Computed values

tetragonal tantalum monoarsenide (I41md), external pressure of 8 GPa; DFT (PBEsol); shear modulus (VRH average): 108.7 GPa; Hill-averaged Young's modulus: 280.9 GPa; elastic stiffness coefficient c11: 351.7 GPa; elastic stiffness coefficient c12: 203.4 GPa; elastic stiffness coefficient c13: 161.5 GPa; elastic stiffness coefficient c33: 293.4 GPa
ZrTeHI (R3m); SevenNet-0+D3(BJ) (machine-learned potential); shear modulus (VRH average): 17.38 GPa; Hill-averaged Young's modulus: 44.47 GPa; elastic stiffness coefficient c11: 68.61 GPa; elastic stiffness coefficient c12: 25.75 GPa; elastic stiffness coefficient c13: 13.11 GPa; elastic stiffness coefficient c33: 63.15 GPa
monoclinic MgMnCu4Si2S8 (Pm); DFT (PBEsol); shear modulus (VRH average): 29.04 GPa; Hill-averaged Young's modulus: 78.17 GPa; highest phonon frequency at q = 0 for the cell used in the calculation: 509.3 cm^-1; maximum site-projected spin moment: 4.056 Bohr magnetons; mixing enthalpy with respect to Pmn21 MgCu2SiS4 and Pmn21 MnCu2SiS4: 0.420 meV per atom; Poisson's ratio (Voigt–Reuss–Hill average): 0.346
scheelite-type yttrium vanadate; DFT (PBEsol); shear modulus (VRH average): 60.62 GPa; Hill-averaged Young's modulus: 160.8 GPa; elastic stiffness coefficient c11: 250.1 GPa; elastic stiffness coefficient c12: 127.1 GPa; elastic stiffness coefficient c13: 103.8 GPa; elastic stiffness coefficient c33: 222.0 GPa [measured: YVO4 (I41/amd): Young's modulus = 133 GPa]
hexagonal HfNbCN (P-6m2); PET-MAD-S 1.6 (machine-learned potential); shear modulus (VRH average): 164.4 GPa; Hill-averaged Young's modulus: 406.1 GPa; elastic stiffness coefficient c11: 495.2 GPa; elastic stiffness coefficient c12: 151.7 GPa; elastic stiffness coefficient c13: 111.8 GPa; elastic stiffness coefficient c33: 562.8 GPa
trigonal ordered Rb0.5K0.5ZnAs (P-3m1); PET-OMat-S (machine-learned potential); shear modulus (VRH average): 22.49 GPa; Hill-averaged Young's modulus: 53.83 GPa; elastic stiffness coefficient c11: 91.69 GPa; elastic stiffness coefficient c12: 19.47 GPa; elastic stiffness coefficient c13: 6.97 GPa; elastic stiffness coefficient c33: 40.70 GPa
tetragonal Hf3TiCN3 (P4/mmm); MACE-MPA-0 (machine-learned potential); shear modulus (VRH average): 155.7 GPa; Hill-averaged Young's modulus: 393.5 GPa; elastic stiffness coefficient c11: 487.6 GPa; elastic stiffness coefficient c12: 191.1 GPa; elastic stiffness coefficient c13: 154.3 GPa; elastic stiffness coefficient c33: 521.5 GPa
Ga3AlAs3Sb (R3m); DFT (PBEsol); shear modulus (VRH average): 36.25 GPa; Hill-averaged Young's modulus: 91.43 GPa; elastic stiffness coefficient c11: 117.0 GPa; elastic stiffness coefficient c12: 41.74 GPa; elastic stiffness coefficient c13: 32.07 GPa; elastic stiffness coefficient c33: 128.3 GPa
tetragonal RhIn2 (I4/mcm); PET-MAD-S 1.6 (machine-learned potential) (remark: doubtful); shear modulus (VRH average): 40.45 GPa; Hill-averaged Young's modulus: 107.4 GPa; elastic stiffness coefficient c11: 193.4 GPa; elastic stiffness coefficient c12: 39.07 GPa; elastic stiffness coefficient c13: 68.43 GPa; elastic stiffness coefficient c33: 200.0 GPa
hexagonal BaAg2Ga3 (P6/mmm); DFT (PBEsol); shear modulus (VRH average): 32.24 GPa; Hill-averaged Young's modulus: 83.17 GPa; elastic stiffness coefficient c11: 97.78 GPa; elastic stiffness coefficient c12: 48.24 GPa; elastic stiffness coefficient c13: 41.69 GPa; elastic stiffness coefficient c33: 140.1 GPa
BeCuP (P63mc); DFT (PBEsol); shear modulus (VRH average): 44.00 GPa; Hill-averaged Young's modulus: 113.1 GPa; elastic stiffness coefficient c11: 206.5 GPa; elastic stiffness coefficient c12: 49.39 GPa; elastic stiffness coefficient c13: 39.19 GPa; elastic stiffness coefficient c33: 138.0 GPa
cubic Ba2GaVO6 (Fm-3m); DFT (PBEsol); shear modulus (VRH average): 95.58 GPa; Hill-averaged Young's modulus: 241.2 GPa; elastic stiffness coefficient c11: 256.2 GPa; elastic stiffness coefficient c12: 125.0 GPa; elastic stiffness coefficient c44: 123.0 GPa
monoclinic ordered Zn0.5Hg0.5Se (Cm); PET-MAD-S 1.6 (machine-learned potential); shear modulus (VRH average): 20.66 GPa; Hill-averaged Young's modulus: 54.84 GPa; highest phonon frequency at q = 0 for the cell used in the calculation: 211.9 cm^-1; Poisson's ratio (Voigt–Reuss–Hill average): 0.327; speed of sound (longitudinal, polycrystalline): 3.446 km/s; v_t (polycrystal): 1.746 km/s
cubic TaV3C4 (Pm-3m); PET-MAD-S 1.6 (machine-learned potential); shear modulus (VRH average): 149.2 GPa; Hill-averaged Young's modulus: 373.0 GPa; highest phonon frequency at q = 0 for the cell used in the calculation: 690.2 cm^-1; mixing enthalpy with respect to Fm-3m TaC and Fm-3m VC: 25.61 meV per atom; Poisson's ratio (Voigt–Reuss–Hill average): 0.250; speed of sound (longitudinal, polycrystalline): 7.373 km/s
β-disilver selenide; DFT (PBEsol); shear modulus (VRH average): 15.54 GPa; Hill-averaged Young's modulus: 43.52 GPa; Poisson's ratio (Voigt–Reuss–Hill average): 0.400; speed of sound (longitudinal, polycrystalline): 3.305 km/s; v_t (polycrystal): 1.347 km/s; Debye temperature (elastic): 170.0 K [measured: Debye temperature = 141 K (298 K)]
rhombohedral LiMoCl6 (R-3); PET-OMat-S (machine-learned potential); shear modulus (VRH average): 7.41 GPa; Hill-averaged Young's modulus: 18.43 GPa; elastic stiffness coefficient c11: 19.82 GPa; elastic stiffness coefficient c12: 5.39 GPa; elastic stiffness coefficient c13: 7.50 GPa; elastic stiffness coefficient c33: 30.36 GPa
tetragonal ordered Hf0.5Ti0.5O2 (I41/amd); r2SCAN meta-GGA; shear modulus (VRH average): 48.66 GPa; Hill-averaged Young's modulus: 135.7 GPa; elastic stiffness coefficient c11: 353.3 GPa; elastic stiffness coefficient c12: 137.2 GPa; elastic stiffness coefficient c13: 141.2 GPa
orthorhombic NbMo2Pt (Ama2); PET-MAD-S 1.6 (machine-learned potential); shear modulus (VRH average): 72.86 GPa; Hill-averaged Young's modulus: 195.6 GPa; Poisson's ratio (Voigt–Reuss–Hill average): 0.343; speed of sound (longitudinal, polycrystalline): 4.951 km/s; v_t (polycrystal): 2.424 km/s; Debye temperature (elastic): 321.2 K
Mg2LaZn2 (I4/mmm); SevenNet-l3i5 (machine-learned potential); shear modulus (VRH average): 14.40 GPa; Hill-averaged Young's modulus: 39.18 GPa; elastic stiffness coefficient c11: 55.43 GPa; elastic stiffness coefficient c12: 39.82 GPa; elastic stiffness coefficient c13: 41.60 GPa; elastic stiffness coefficient c33: 66.42 GPa
hexagonal ordered Sc1.5Ga0.5YN3 (P-6m2); PET-MAD-S 1.6+D3(BJ) (machine-learned potential); shear modulus (VRH average): 60.14 GPa; Hill-averaged Young's modulus: 158.3 GPa; Poisson's ratio (Voigt–Reuss–Hill average): 0.317
tetragonal LuInOSe2 (P4/nmm); MACE-MPA-0 (machine-learned potential); shear modulus (VRH average): 26.08 GPa; Hill-averaged Young's modulus: 69.38 GPa; elastic stiffness coefficient c11: 110.8 GPa; elastic stiffness coefficient c12: 35.05 GPa; elastic stiffness coefficient c13: 56.99 GPa; elastic stiffness coefficient c33: 93.02 GPa
rhombohedral ordered Mg0.25Hg0.75S0.5Se0.5 (R3m); MACE-MPA-0 (machine-learned potential); shear modulus (VRH average): 13.88 GPa; Hill-averaged Young's modulus: 37.72 GPa; elastic stiffness coefficient c11: 69.03 GPa; elastic stiffness coefficient c12: 35.47 GPa; elastic stiffness coefficient c13: 29.37 GPa; elastic stiffness coefficient c33: 73.44 GPa
monoclinic NaCd2AlSe3S (Cm); DFT (PBEsol); shear modulus (VRH average): 13.14 GPa; Hill-averaged Young's modulus: 35.82 GPa; Poisson's ratio (Voigt–Reuss–Hill average): 0.363; speed of sound (longitudinal, polycrystalline): 3.770 km/s; v_t (polycrystal): 1.746 km/s
monoclinic ordered La3NSe1.5S0.5 (C2); PET-OMat-S (machine-learned potential); shear modulus (VRH average): 41.87 GPa; Hill-averaged Young's modulus: 106.5 GPa; Poisson's ratio (Voigt–Reuss–Hill average): 0.272; speed of sound (longitudinal, polycrystalline): 4.579 km/s; v_t (polycrystal): 2.562 km/s; Debye temperature (elastic): 292.2 K
monoclinic Mg2PbHg3Se3Te3 (Cm); PET-MAD-S 1.6 (machine-learned potential); shear modulus (VRH average): 10.31 GPa; Hill-averaged Young's modulus: 28.14 GPa; Poisson's ratio (Voigt–Reuss–Hill average): 0.364; speed of sound (longitudinal, polycrystalline): 2.775 km/s; v_t (polycrystal): 1.283 km/s; Debye temperature (elastic): 134.7 K
cubic Ir3PtSn8 (Pm-3m); MACE-MPA-0 (machine-learned potential); shear modulus (VRH average): 29.16 GPa; Hill-averaged Young's modulus: 79.24 GPa; highest phonon frequency at q = 0 for the cell used in the calculation: 150.9 cm^-1; mixing enthalpy with respect to Fm-3m PtSn2 and Fm-3m IrSn2: -10.55 meV per atom; Poisson's ratio (Voigt–Reuss–Hill average): 0.359; speed of sound (longitudinal, polycrystalline): 3.508 km/s
hexagonal ZrNiCdAl (P-6m2); SevenNet-0 (machine-learned potential); shear modulus (VRH average): 22.67 GPa; Hill-averaged Young's modulus: 63.10 GPa; elastic stiffness coefficient c11: 140.2 GPa; elastic stiffness coefficient c12: 110.6 GPa; elastic stiffness coefficient c13: 73.04 GPa; elastic stiffness coefficient c33: 108.9 GPa
tetragonal VCuGa2 (P4/mmm); PET-OMAD-S (machine-learned potential); shear modulus (VRH average): 73.44 GPa; Hill-averaged Young's modulus: 186.7 GPa; elastic stiffness coefficient c11: 216.7 GPa; elastic stiffness coefficient c12: 96.66 GPa; elastic stiffness coefficient c13: 92.42 GPa; elastic stiffness coefficient c33: 226.0 GPa
tetragonal BaZnGa3 (I-4m2); PET-MAD-S 1.6 (machine-learned potential); shear modulus (VRH average): 34.21 GPa; Hill-averaged Young's modulus: 83.37 GPa; elastic stiffness coefficient c11: 92.13 GPa; elastic stiffness coefficient c12: 22.81 GPa; elastic stiffness coefficient c13: 32.99 GPa; elastic stiffness coefficient c33: 82.24 GPa
orthorhombic RuRh5 (Cmmm); MACE-MPA-0 (machine-learned potential); shear modulus (VRH average): 159.1 GPa; Hill-averaged Young's modulus: 406.3 GPa; Poisson's ratio (Voigt–Reuss–Hill average): 0.277; speed of sound (longitudinal, polycrystalline): 6.535 km/s; v_t (polycrystal): 3.631 km/s; Debye temperature (elastic): 498.1 K
orthorhombic SrInAlTeSe3 (Aem2); PET-MAD-S 1.6 (machine-learned potential); shear modulus (VRH average): 16.10 GPa; Hill-averaged Young's modulus: 40.71 GPa; highest phonon frequency at q = 0 for the cell used in the calculation: 375.2 cm^-1; mixing enthalpy with respect to P4/nbm SrInAlTe4 and P4/nbm SrInAlSe4: 15.23 meV per atom; Poisson's ratio (Voigt–Reuss–Hill average): 0.264; speed of sound (longitudinal, polycrystalline): 3.304 km/s
rhombohedral Na2AgScCl6 (R-3); MACE-MPA-0 (machine-learned potential); shear modulus (VRH average): 8.78 GPa; Hill-averaged Young's modulus: 23.77 GPa; elastic stiffness coefficient c11: 37.70 GPa; elastic stiffness coefficient c12: 22.16 GPa; elastic stiffness coefficient c13: 20.98 GPa; elastic stiffness coefficient c33: 40.64 GPa